Simulation summary

Calculations on cubic MnAuNiGe in F-43m with DFT (LDA) yield a total magnetic moment per atom of 0.98 μB/atom.

Calculations on trigonal Hg2ZnSTe2 in P3m1 (in the unit cell of Cd2ZnSTe2) with MACE-MPA-0+D3(BJ) (machine-learned potential) yield an elastic stiffness c44 of 7.22 GPa, a Hill-averaged Poisson ratio of 0.412, an aggregate compressional wave velocity VP of 2.746 km/s, an isotropic aggregate VS of 1.063 km/s and a ΘD (elastic) of 115.8 K.

With AM05, we obtain for cubic PtLiSi in F-43m an electronic DOS in a window of about ±0.2 eV centered on the Fermi energy of 0.440 states/eV per atom and an average Fermi velocity of 8.310 10⁵ m/s.

With RPBE, we obtain for monoclinic In4Ga2P5As in Pm a directionally averaged hole effective mass (harmonic mean) of 0.127 mₑ.